Simulation summary

Crystal, Space group, Case, Method, Remark, Result
As5Sc4Ti, "I4/m, no. 87", "(100) face, d_slab = 8.4 Å", PBEsol, -, DOS within ~0.2 eV of EF 0.412 states/eV per atom
HgZnO2, R-3m, "(11-20) surface, 8.0 Å film", LDA, -, computed energy gap 0.94 eV
Al5N4P, Imm2, -, PBEsol, -, atomic volume 11.9 Å^3/atom
Ag2TcBr6, R-3, -, optB88-vdW, -, formation enthalpy -0.69 eV atom⁻¹
Fe4Ni, "R-3m, no. 166", "(0001) face, d_slab = 10.0 Å", SOGGA, doubtful: it includes the strain energy of another functional's geometry, surface energy γ 2.69 J m⁻²
Bi3SbTe6, P21/m, -, r2SCAN, -, length of lattice vector a 13.17 Å; b-axis lattice constant 4.375 Å; unit-cell edge length c 13.61 Å
Ag3Au4Sn2, "C2/m, no. 12", "(100) face, d_slab = 13.1 Å", HSE06, doubtful: it includes the strain energy of another functional's geometry, surface energy γ 0.68 J m⁻²
MoTa3W4, "P4/mmm, no. 123", -, EAM (force field), -, bulk modulus 253 GPa
VZn2Ga, P4/mmm, -, LDA, -, DOS within ~0.4 eV of EF 0.437 states/eV per atom
CoNiP2Sr, "I-4m2, no. 119", "(100) face, d_slab = 5.7 Å", HSEsol, -, DOS within ~0.2 eV of EF 0.178 states/eV per atom; spin polarization around the Fermi energy -6.10 %; highest spin magnetic moment among all atomic sites 1.532 μ_B
HfSe8Ti2Zr, "C2/m, no. 12", "free-standing 2D crystal, 2 layers thick", MS-PBEl, -, electron affinity χ 5.25 eV
Se5TeTi6, "Cmm2, no. 35", -, rev-vdW-DF2, doubtful: it relaxed to a cell whose proportions differ from the given one's by over 8%, DOS within ~0.4 eV of EF 0.727 states/eV per atom; mixing enthalpy with respect to P4/nmm TiTe and P4/nmm TiSe 7.549 meV per atom
La4Y2C3Se3, C2/m, -, HSEsol, -, computed energy gap 0.36 eV
Hf2NTaTi, "P4/mmm, no. 123", "neutral Hf_{Ta}, calculated in a cell of 30 atoms", HSE06, -, DOS within ~0.4 eV of EF 0.508 states/eV per atom
CGe2Si2Sn, "Cm, no. 8", -, PBEsol, -, atomic volume 18.9 Å^3/atom
Cd3Se2Te, Fdd2, "(010) surface, 19.8 Å film", HSE06, -, average nearest-neighbor distance 2.669 Å; slab thickness between the outermost nuclei 18.22 Å; separation of the closest pair of atoms 2.585 Å
Cd4HgS2Se3, Cm, -, Stillinger-Weber (force field), -, polycrystalline transverse sound velocity 2.308 km s⁻¹; θD from the mean sound velocity 256.0 K
Nb2S5Se3W2, "P1, no. 1", "Cl_{Se} (site 1 of 3), site fraction 1/6", r2SCAN, -, DOS within ~0.4 eV of EF 0.392 states/eV per atom
In2Pt, -, "(101) surface slab, about 11 Å thick, with gallium in place of the outermost indium", HSE06, -, workfunction 4.40 eV
Co2La2Si, "R-3m, no. 166", "neutral V_{La}, 35-atom supercell, referenced to the pure elements", LDA, doubtful: it includes the strain energy of another functional's geometry, E_f 2.48 eV
Sr2Ti2O5, P4/mmm, "neutral Sr interstitial, 36-atom cell", PBEsol, -, DOS within ~0.4 eV of EF 0.354 states/eV per atom
Ir2NiSi2, "C2/m, no. 12", -, r2SCAN, -, atomic volume 13.4 Å^3/atom
Ti2V5W5, "P3m1, no. 156", -, HSE06, -, DOS within ~0.4 eV of EF 0.924 states/eV per atom
NbO14TaY6, "C2/m, no. 12", "neutral V_{Y} (site 3 of 3), calculated in a cell of 44 atoms", TASK, -, total magnetization of the cell 3 μ_B; highest spin magnetic moment among all atomic sites 0.749 μ_B